With r²SCAN, we obtain for Hf<sub>11</sub>GaN<sub>12</sub> in P-62m, hexagonal a density of 12.70 g/cm^3, an E<sub>hull</sub> (compound itself excluded from the hull) of 54 meV/atom, a cohesion energy of 7.21 eV atom⁻¹ and an electronic DOS g(E<sub>F</sub>) of 0.13 per eV per atom.